* gaseous GeMe3(OSiMe3), name: trimethyl(trimethylsiloxy)germane: binary-encounter-Bethe (BEB) theory on Hartree-Fock orbitals with an ωB97M-V threshold (remark: not checked against measurements) total electron ionization cross section at 10 eV 0.0653 Å², total electron ionization cross section at 12 eV 0.553 Å², total electron ionization cross section at 15 eV 2.22 Å², total electron ionization cross section at 20 eV 8.03 Å², total electron ionization cross section at 30 eV 16.4 Å², total electron ionization cross section at 50 eV 23.3 Å²
* gaseous InHMe2, name: hydridodimethylindium: binary-encounter-Bethe (BEB) theory on Hartree-Fock orbitals with an ωB97M-V threshold (remark: not checked against measurements) total electron ionization cross section at 10 eV 0.0997 Å², total electron ionization cross section at 12 eV 0.680 Å², total electron ionization cross section at 15 eV 1.68 Å², total electron ionization cross section at 20 eV 4.19 Å², total electron ionization cross section at 30 eV 7.40 Å², total electron ionization cross section at 50 eV 10.1 Å²
* gaseous CoH(CO)4, name: tetracarbonylhydridocobalt: binary-encounter-Bethe (BEB) theory on Hartree-Fock orbitals with an ωB97M-V threshold (remark: not checked against measurements; its ionization threshold is unsure; Hartree-Fock's electronic state may differ from DFT's) total electron ionization cross section at 10 eV 0.183 Å², total electron ionization cross section at 12 eV 0.491 Å², total electron ionization cross section at 15 eV 1.09 Å², total electron ionization cross section at 20 eV 2.58 Å², total electron ionization cross section at 30 eV 6.64 Å², total electron ionization cross section at 50 eV 11.0 Å²
* gaseous IrH2, name: iridium dihydride: binary-encounter-Bethe (BEB) theory on Hartree-Fock orbitals with an ωB97M-V threshold (remark: not checked against measurements; Hartree-Fock's electronic state may differ from DFT's) total electron ionization cross section at 10 eV 0.143 Å², total electron ionization cross section at 12 eV 0.716 Å², total electron ionization cross section at 15 eV 2.03 Å², total electron ionization cross section at 20 eV 3.97 Å², total electron ionization cross section at 30 eV 6.21 Å², total electron ionization cross section at 50 eV 7.70 Å²
* gaseous SnMe3Cl, name: chlorotrimethyltin: binary-encounter-Bethe (BEB) theory on Hartree-Fock orbitals with an ωB97M-V threshold (remark: not checked against measurements) total electron ionization cross section at 10 eV 0.00121 Å², total electron ionization cross section at 12 eV 0.608 Å², total electron ionization cross section at 15 eV 2.26 Å², total electron ionization cross section at 20 eV 6.17 Å², total electron ionization cross section at 30 eV 11.4 Å², total electron ionization cross section at 50 eV 15.4 Å²
* gaseous ZnMe(CH2SiMe3), name: methyl(trimethylsilylmethyl)zinc: binary-encounter-Bethe (BEB) theory on Hartree-Fock orbitals with an ωB97M-V threshold (remark: not checked against measurements) total electron ionization cross section at 10 eV 0.177 Å², total electron ionization cross section at 12 eV 0.723 Å², total electron ionization cross section at 15 eV 2.56 Å², total electron ionization cross section at 20 eV 7.37 Å², total electron ionization cross section at 30 eV 14.1 Å², total electron ionization cross section at 50 eV 19.4 Å²
* gaseous GaMe3(PMe3), name: trimethyl(trimethylphosphine)gallium: binary-encounter-Bethe (BEB) theory on Hartree-Fock orbitals with an ωB97M-V threshold (remark: not checked against measurements) total electron ionization cross section at 10 eV 0.545 Å², total electron ionization cross section at 12 eV 1.58 Å², total electron ionization cross section at 15 eV 3.66 Å², total electron ionization cross section at 20 eV 9.16 Å², total electron ionization cross section at 30 eV 17.0 Å², total electron ionization cross section at 50 eV 23.4 Å²
* gaseous GaH2(NH2), name: amidodihydridogallium: binary-encounter-Bethe (BEB) theory on Hartree-Fock orbitals with an ωB97M-V threshold (remark: not checked against measurements) total electron ionization cross section at 10 eV 0.0226 Å², total electron ionization cross section at 12 eV 0.319 Å², total electron ionization cross section at 15 eV 1.14 Å², total electron ionization cross section at 20 eV 2.55 Å², total electron ionization cross section at 30 eV 4.48 Å², total electron ionization cross section at 50 eV 6.04 Å²
* gaseous TaCl2, name: tantalum dichloride: binary-encounter-Bethe (BEB) theory on Hartree-Fock orbitals with an ωB97M-V threshold (remark: not checked against measurements; Hartree-Fock's electronic state may differ from DFT's; a ground state's spin is unsure) total electron ionization cross section at 10 eV 0.637 Å², total electron ionization cross section at 12 eV 1.26 Å², total electron ionization cross section at 15 eV 2.84 Å², total electron ionization cross section at 20 eV 5.81 Å², total electron ionization cross section at 30 eV 9.21 Å², total electron ionization cross section at 50 eV 11.5 Å²
* gaseous RhBr(CO)2, name: bromodicarbonylrhodium: binary-encounter-Bethe (BEB) theory on Hartree-Fock orbitals with an ωB97M-V threshold (remark: not checked against measurements; Hartree-Fock's electronic state may differ from DFT's) total electron ionization cross section at 10 eV 0.105 Å², total electron ionization cross section at 12 eV 0.823 Å², total electron ionization cross section at 15 eV 2.42 Å², total electron ionization cross section at 20 eV 4.92 Å², total electron ionization cross section at 30 eV 9.01 Å², total electron ionization cross section at 50 eV 12.6 Å²
* gaseous In(NH2)3, name: triamidoindium: binary-encounter-Bethe (BEB) theory on Hartree-Fock orbitals with an ωB97M-V threshold (remark: not checked against measurements) total electron ionization cross section at 10 eV 0.242 Å², total electron ionization cross section at 12 eV 0.896 Å², total electron ionization cross section at 15 eV 2.17 Å², total electron ionization cross section at 20 eV 4.52 Å², total electron ionization cross section at 30 eV 7.86 Å², total electron ionization cross section at 50 eV 11.1 Å²
* gaseous PH2(SiMe3), name: (trimethylsilyl)phosphine: binary-encounter-Bethe (BEB) theory on Hartree-Fock orbitals with an ωB97M-V threshold (remark: not checked against measurements) total electron ionization cross section at 10 eV 0.211 Å², total electron ionization cross section at 12 eV 0.774 Å², total electron ionization cross section at 15 eV 2.40 Å², total electron ionization cross section at 20 eV 6.39 Å², total electron ionization cross section at 30 eV 11.8 Å², total electron ionization cross section at 50 eV 15.8 Å²
* gaseous C2H3, name: vinyl radical: binary-encounter-Bethe (BEB) theory on Hartree-Fock orbitals with an ωB97M-V threshold (remark: not checked against measurements) total electron ionization cross section at 10 eV 0.0894 Å², total electron ionization cross section at 12 eV 0.458 Å², total electron ionization cross section at 15 eV 1.05 Å², total electron ionization cross section at 20 eV 2.06 Å², total electron ionization cross section at 30 eV 3.64 Å², total electron ionization cross section at 50 eV 4.91 Å²
* gaseous MeN=CH2, name: N-methylmethanimine: binary-encounter-Bethe (BEB) theory on Hartree-Fock orbitals with an ωB97M-V threshold (remark: not checked against measurements) total electron ionization cross section at 10 eV 0.0109 Å², total electron ionization cross section at 12 eV 0.285 Å², total electron ionization cross section at 15 eV 0.913 Å², total electron ionization cross section at 20 eV 2.30 Å², total electron ionization cross section at 30 eV 4.63 Å², total electron ionization cross section at 50 eV 6.69 Å²
* gaseous Zn(CH2SiMe3)Cl, name: chloro(trimethylsilylmethyl)zinc: binary-encounter-Bethe (BEB) theory on Hartree-Fock orbitals with an ωB97M-V threshold (remark: not checked against measurements) total electron ionization cross section at 10 eV 0.0144 Å², total electron ionization cross section at 12 eV 0.365 Å², total electron ionization cross section at 15 eV 2.31 Å², total electron ionization cross section at 20 eV 7.02 Å², total electron ionization cross section at 30 eV 13.6 Å², total electron ionization cross section at 50 eV 18.9 Å²
* gaseous ReBr3, name: rhenium tribromide: binary-encounter-Bethe (BEB) theory on Hartree-Fock orbitals with an ωB97M-V threshold (remark: not checked against measurements; Hartree-Fock's electronic state may differ from DFT's) total electron ionization cross section at 10 eV 0.124 Å², total electron ionization cross section at 12 eV 0.557 Å², total electron ionization cross section at 15 eV 2.90 Å², total electron ionization cross section at 20 eV 7.09 Å², total electron ionization cross section at 30 eV 12.0 Å², total electron ionization cross section at 50 eV 15.5 Å²
* gaseous MoBr2(CO)2, name: dibromodicarbonylmolybdenum: binary-encounter-Bethe (BEB) theory on Hartree-Fock orbitals with an ωB97M-V threshold (remark: not checked against measurements; Hartree-Fock's electronic state may differ from DFT's) total electron ionization cross section at 10 eV 0.129 Å², total electron ionization cross section at 12 eV 0.741 Å², total electron ionization cross section at 15 eV 2.97 Å², total electron ionization cross section at 20 eV 6.52 Å², total electron ionization cross section at 30 eV 11.7 Å², total electron ionization cross section at 50 eV 15.8 Å²
* gaseous Se(OH)(OiPr), name: hydroxo(isopropoxo)selenium: binary-encounter-Bethe (BEB) theory on Hartree-Fock orbitals with an ωB97M-V threshold (remark: not checked against measurements) total electron ionization cross section at 10 eV 0.283 Å², total electron ionization cross section at 12 eV 0.711 Å², total electron ionization cross section at 15 eV 1.76 Å², total electron ionization cross section at 20 eV 4.68 Å², total electron ionization cross section at 30 eV 9.31 Å², total electron ionization cross section at 50 eV 13.4 Å²
* gaseous Cu(NH2)(acac), name: (acetylacetonato)(amido)copper: binary-encounter-Bethe (BEB) theory on Hartree-Fock orbitals with an ωB97M-V threshold (remark: not checked against measurements; its ionization threshold is unsure; Hartree-Fock's electronic state may differ from DFT's) total electron ionization cross section at 10 eV 0.514 Å², total electron ionization cross section at 12 eV 1.18 Å², total electron ionization cross section at 15 eV 2.45 Å², total electron ionization cross section at 20 eV 5.76 Å², total electron ionization cross section at 30 eV 11.3 Å², total electron ionization cross section at 50 eV 16.6 Å²
* gaseous ZnEt(nBu), name: butyl(ethyl)zinc: binary-encounter-Bethe (BEB) theory on Hartree-Fock orbitals with an ωB97M-V threshold (remark: not checked against measurements) total electron ionization cross section at 10 eV 0.265 Å², total electron ionization cross section at 12 eV 0.755 Å², total electron ionization cross section at 15 eV 2.51 Å², total electron ionization cross section at 20 eV 6.75 Å², total electron ionization cross section at 30 eV 12.9 Å², total electron ionization cross section at 50 eV 18.1 Å²
* gaseous MnI(CO)5, name: pentacarbonyliodomanganese: binary-encounter-Bethe (BEB) theory on Hartree-Fock orbitals with an ωB97M-V threshold (remark: not checked against measurements; its ionization threshold is unsure; Hartree-Fock's electronic state may differ from DFT's) total electron ionization cross section at 10 eV 0.795 Å², total electron ionization cross section at 12 eV 2.07 Å², total electron ionization cross section at 15 eV 3.95 Å², total electron ionization cross section at 20 eV 6.80 Å², total electron ionization cross section at 30 eV 12.7 Å², total electron ionization cross section at 50 eV 18.2 Å²
* gaseous SiH3, name: silyl radical: binary-encounter-Bethe (BEB) theory on Hartree-Fock orbitals with an ωB97M-V threshold (remark: not checked against measurements) total electron ionization cross section at 10 eV 0.198 Å², total electron ionization cross section at 12 eV 0.493 Å², total electron ionization cross section at 15 eV 1.16 Å², total electron ionization cross section at 20 eV 2.39 Å², total electron ionization cross section at 30 eV 3.99 Å², total electron ionization cross section at 50 eV 4.85 Å²
* gaseous SiH2(NCO), name: dihydrido(isocyanato)silicon: binary-encounter-Bethe (BEB) theory on Hartree-Fock orbitals with an ωB97M-V threshold (remark: not checked against measurements) total electron ionization cross section at 10 eV 0.199 Å², total electron ionization cross section at 12 eV 0.446 Å², total electron ionization cross section at 15 eV 1.11 Å², total electron ionization cross section at 20 eV 2.59 Å², total electron ionization cross section at 30 eV 5.09 Å², total electron ionization cross section at 50 eV 7.20 Å²